Calculated properties

crystal	system	theory	remark	result
CH3OH(a) → CH3(a) + OH(a) on Ru(10-15) precovered with 5.9 × 10¹⁴ C2H5/cm²	simulation cell of 1.35 nm² in the surface plane	rev-vdW-DF2	this method missed its lab check on clean surfaces' barriers; the layer has a lower arrangement that the search missed; the search may have missed a lower arrangement of the layer	Ea from the adsorbed reactant 1.54 eV; TS energy vs. gas-phase reactant 1.01 eV
the reaction MoO2(acac)2* → MoO2(CH3C(O)CC(CH3)O)(acac)* + H* on Mo(110) precovered with 9.1 NH per nm²	1.75 nm² cell, acac: acetylacetonate	rev-vdW-DF2	this method missed its lab check on clean surfaces' barriers; the layer rearranges into a higher form than its reference, and a lower one may exist; the layer has a lower arrangement that the search missed	Ea from the adsorbed reactant 0.78 eV
Al(CH3)2Cl* → Al(CH3)Cl* + CH3* on Al3Ta(110) with Al termination and a CH3 precoverage of 8.6 per nm²	simulation cell of 1.4 nm² in the surface plane	optB88-vdW//rev-vdW-DF2	the same calculation in rev-vdW-DF2 missed its lab check on clean surfaces' barriers; the layer has a lower arrangement that the search missed; the layer rearranges into a higher form than its reference, and a lower one may exist	Ea from the adsorbed reactant 3.25 eV; TS energy vs. gas-phase reactant 2.56 eV
the reaction Ir(acac)(CO)2* → Ir(CO)2* + acac* on Ir(111) precovered with 5.6 CO per nm²	1.61 nm² cell, acac: acetylacetonate	r²SCAN+rVV10//rev-vdW-DF2	the same calculation in rev-vdW-DF2 missed its lab check on clean surfaces' barriers; DFT didn't follow the whole path	Ea from the adsorbed reactant 0.95 eV; TS energy vs. gas-phase reactant -1.73 eV
the reaction C2H2* → 2 CH* on Al/Co-terminated CoAl(110) precovered with 4.4 AlCl per nm²	0.91 nm² cell	RPBE//rev-vdW-DF2	the barrier may be too high, as the path starts above the reactants' lowest state	Ea from the adsorbed reactant 1.77 eV; reverse barrier height, Eb,rev, from products at infinite separation on the surface 1.43 eV; transition-state energy relative to that on the clean surface, both referenced to the gas phase 0.24 eV
reaction Al(CH3)3* → Al(CH3)2* + CH3* on Al-terminated RuAl(100) precovered with 1.9 chd per nm²	1.61 nm² cell, chd: 1,3-cyclohexadiene	optB88-vdW//rev-vdW-DF2	the same calculation in rev-vdW-DF2 missed its lab check on clean surfaces' barriers	Ea from the adsorbed reactant 0.83 eV; TS energy vs. gas-phase reactant -0.73 eV
the reaction Ta(CH3O)5(NH3)* → Ta(CH3O)5* + NH3* on N-terminated ε-TaN(10-11)	-	RPBE//rev-vdW-DF2	-	Ea from the adsorbed reactant 0.05 eV
the reaction SiF3* → SiF2* + F* on Si-terminated HfSi(210) (axes b < c < a)	-	optB88-vdW//rev-vdW-DF2	the same calculation in rev-vdW-DF2 missed its lab check	Ea from the adsorbed reactant 0.26 eV
dissociation of adsorbed HCOOH into adsorbed HCO and OH on Rh(111) with 1.3 cyclopentadienyl (Cp) per nm² already adsorbed	simulation cell of 1.57 nm² in the surface plane	RPBE//rev-vdW-DF2	-	Ea from the adsorbed reactant 0.69 eV; reverse barrier height, Eb,rev, from products at infinite separation on the surface 0.41 eV
the reaction Al(N(CH3)2)3* → Al(N(CH3)2)2* + N(CH3)2* on Al-terminated θ-CuAl2(001) precovered with 2.2 hfac per nm²	1.83 nm² cell, hfac: hexafluoroacetylacetonate	optB88-vdW//rev-vdW-DF2	the same calculation in rev-vdW-DF2 missed its lab check on clean surfaces' barriers; the surface itself rearranges; the layer rearranges into a higher form than its reference, and a lower one may exist; the layer has a lower arrangement that the search missed; the search may have missed a lower arrangement of the layer	Ea from the adsorbed reactant 1.68 eV
reaction Sc(Me-amd)Cp2* → Sc(CH3NC(CH3)NCH2)Cp2* + H* on Al/Sc-terminated Al3Sc(111) precovered with 6.9 H per nm²	2.03 nm² cell, Me-amd: N,N'-dimethylacetamidinate	RPBE//rev-vdW-DF2	the search may have missed a lower arrangement of the layer; the reactant is unbound in this method, so this means little	Ea from the adsorbed reactant 1.45 eV
reaction SiN(C(CH3)(NCH3))(CH3)* → Me-amd* + Si* on Co/Si-terminated CoSi2(110)	Me-amd: N,N'-dimethylacetamidinate	RPBE//rev-vdW-DF2	-	Ea from the adsorbed reactant 1.08 eV
CO2(ads) → CO(ads) + O(ads) on tetragonal MoSi2(112) (Si termination, O precoverage 12.1 nm⁻²)	simulation cell of 1.24 nm² in the surface plane	r²SCAN+rVV10//rev-vdW-DF2	the same calculation in rev-vdW-DF2 missed its lab check on clean surfaces' barriers; the surface itself rearranges; the layer rearranges into a higher form than its reference, and a lower one may exist; the layer has a lower arrangement that the search missed; the barrier may be too high, as the path starts above the reactants' lowest state; may include a further rebuilding of the surface	Ea from the adsorbed reactant 1.50 eV
reaction Ni(CH2CHCH2)(Cp)* → Ni(cyclo[CCHCHCHCH])(CH2CHCH2)* + H* on Ni/Si-terminated NiSi(111) precovered with 4.3 I per nm²	simulation cell of 1.16 nm² in the surface plane	optB88-vdW//rev-vdW-DF2	the same calculation in rev-vdW-DF2 missed its lab check on clean surfaces' barriers; the layer rearranges into a higher form than its reference, and a lower one may exist; the barrier may be too high, as the path starts above the reactants' lowest state	Ea from the adsorbed reactant 0.99 eV
CCCC(CF2)O* dissociating to CCCC(CF)O* + F* on Al/Cu-terminated η2-CuAl(001) (b < c < a)	-	r²SCAN+rVV10//rev-vdW-DF2	the same calculation in rev-vdW-DF2 missed its lab check; the saddle has no imaginary mode on a rigid slab; the saddle is mainly another motion than the bond's breaking	Ea from the adsorbed reactant 0.34 eV
reaction Al(CH3)2ClF* → Al(CH3)ClF* + CH3* on Al-terminated D0₂₃-ZrAl3(110)	-	RPBE//rev-vdW-DF2	-	Ea from the adsorbed reactant 1.08 eV
decomposition of WOCl4* to WOCl3* + Cl* over silicon-terminated tetragonal WSi2(112) with preadsorbed tungsten (18.5 atoms/nm²)	simulation cell of 1.24 nm² in the surface plane	optB88-vdW//rev-vdW-DF2	the same calculation in rev-vdW-DF2 missed its lab check on clean surfaces' barriers; an adsorbed state may be short-lived; it may split as it lands; the layer is metastable; further bonds break past the saddle	Ea from the adsorbed reactant 0.01 eV
surface reaction CH2CH_ads → CH2_ads + CH_ads on Ni2Al3(10-11), Al termination	-	RPBE//rev-vdW-DF2	-	Ea from the adsorbed reactant 1.07 eV
reaction ZrCp2Cl2* → Zr(cyclo[CCHCHCHCH])CpCl2* + H* on Si-terminated ZrSi2(021) (axes c < a < b)	-	optB88-vdW//rev-vdW-DF2	the same calculation in rev-vdW-DF2 missed its lab check; the barrier may be far too high, as the path may not begin at the reactant's lowest pose	Ea from the adsorbed reactant 1.20 eV; TS energy vs. gas-phase reactant 0.00 eV
Mo(NH)(PF3)* → Mo(PF3)* + NH* on the Mo/N-terminated β-Mo2N(001) surface	-	r²SCAN+rVV10//rev-vdW-DF2	the same calculation in rev-vdW-DF2 missed its lab check; close to its periodic image, so may depend on the cell's size; only an estimate, as no saddle converged; the top lies below the separated reactants or products	Ea from the adsorbed reactant 0.30 eV
the reaction CH2NH2* → CH2NH* + H* on Si/Ti-terminated Ti5Si3(0001)	-	optB88-vdW//rev-vdW-DF2	the same calculation in rev-vdW-DF2 missed its lab check; the program warned about an electronic state	Ea from the adsorbed reactant 1.29 eV
the reaction Hf(NH2)F4* → Hf(NH2)F3* + F* on Hf/N-terminated HfN(100)	-	optB88-vdW//rev-vdW-DF2	the same calculation in rev-vdW-DF2 missed its lab check	Ea from the adsorbed reactant 1.33 eV
loss of one H atom from adsorbed HCO to the surface, forming CO* and H*, on Al-terminated NiAl(100)	-	RPBE//rev-vdW-DF2	-	Ea from the adsorbed reactant 1.98 eV
reaction IrCl(CO)3* → IrCl(CO)2* + CO* on the Al/Ir termination of IrAl(110) precovered by H at 7.8 per nm²	simulation cell of 1.02 nm² in the surface plane	rev-vdW-DF2	this method missed its lab check on clean surfaces' barriers; a bond is so stretched that an adsorbate may be little more than its pieces; an adsorbed state may be short-lived; the layer rearranges into a higher form than its reference, and a lower one may exist; further bonds break past the saddle	Ea from the adsorbed reactant 0.49 eV
SiHCl3* → SiHCl2* + Cl* reaction on CO-precovered (6.2 CO/nm²) RuSi(110) of CsCl type with Ru/Si termination	simulation cell of 0.97 nm² in the surface plane	rev-vdW-DF2	this method missed its lab check on clean surfaces' barriers; DFT didn't follow the whole path	Ea from the adsorbed reactant 1.24 eV; TS energy vs. gas-phase reactant 0.76 eV
SiH3Cl* → SiH2Cl* + H* on Co/Si-terminated CoSi(100) with 1.9 (Cp) per nm² already adsorbed	simulation cell of 1.56 nm² in the surface plane	RPBE//rev-vdW-DF2	it may split as it lands	Ea from the adsorbed reactant 0.40 eV
the reaction SiH3N(CH3)2* → SiH2N(CH3)2* + H* on Si-terminated PtSi(011) (axes b < a < c) precovered with 3.8 PF3 per nm²	1.58 nm² cell	r²SCAN+rVV10//rev-vdW-DF2	the same calculation in rev-vdW-DF2 missed its lab check on clean surfaces' barriers; the layer rearranges into a lower form than its reference; counts from the reactant's rearranged layer	Ea from the adsorbed reactant 0.81 eV
SiH2Cl2* dissociation to SiH2Cl* + Cl* on the (10-12) face of Si-terminated NbSi2 carrying 3.9 N(CH3)2 per nm²	simulation cell of 1.53 nm² in the surface plane	rev-vdW-DF2	this method missed its lab check on clean surfaces' barriers; an adsorbed state may be short-lived; it may split as it lands; the barrier may be far too high, as the path may not begin at the reactant's lowest pose; the layer rearranges into a higher form than its reference, and a lower one may exist; getting through the layer probably has a higher barrier; the saddle is mainly another motion than the bond's breaking; further bonds break past the saddle	Ea from the adsorbed reactant 0.45 eV
SiH2I2* → SiH2I* + I* on Si-terminated C54-TiSi2(111) with preadsorbed CH3 at 10.3 nm⁻²	simulation cell of 1.36 nm² in the surface plane	RPBE//rev-vdW-DF2	the surface itself rearranges; the layer rearranges into a lower form than its reference; the layer has a lower arrangement that the search missed; counts from the reactant's rearranged layer; may include a further rebuilding of the surface; the barrier may be too low, as DFT didn't follow the whole path; the reactant is unbound in this method, so this means little	Ea from the adsorbed reactant 1.93 eV
HI* → H* + I* step on Si-terminated NiSi2(111) carrying a preadsorbed iodine density of 6.9 per nm²	simulation cell of 1.15 nm² in the surface plane	optB88-vdW//rev-vdW-DF2	the same calculation in rev-vdW-DF2 missed its lab check on clean surfaces' barriers; an adsorbed state may be short-lived	Ea from the adsorbed reactant 0.51 eV
reaction H2* → 2 H* on Al-terminated γ-TiAl(110) precovered with 11.0 Cl per nm²	simulation cell of 1.37 nm² in the surface plane	rev-vdW-DF2	this method missed its lab check on clean surfaces' barriers; the surface itself rearranges; the layer rearranges into a lower form than its reference; the layer has a lower arrangement that the search missed; the barrier may be too high, as the path starts above the reactants' lowest state; counts from the reactant's rearranged layer; the top may be too high, as its layer is in a higher form than the reactant's; may include a further rebuilding of the surface; the layer is metastable; the saddle is mainly another motion than the bond's breaking	Ea from the adsorbed reactant 1.60 eV
the reaction PtO(CH2CHCH2)* → PtO* + CH2CHCH2* on Pt(111)	-	r²SCAN+rVV10//rev-vdW-DF2	the same calculation in rev-vdW-DF2 missed its lab check; DFT didn't follow the whole path	Ea from the adsorbed reactant 0.53 eV